{"compound": "La7Zr5Os3O28", "space_group": "R-3m", "method": "r2SCAN meta-GGA", "net spin moment [μB per atom]": 0.00}
{"compound": "Sc2Sn", "space_group": "P6_3/mmc", "method": "the RPA on formation and cohesion (on r2SCAN's orbitals)", "remark": "from white Sn", "RPA formation energy [eV atom⁻¹]": -0.54}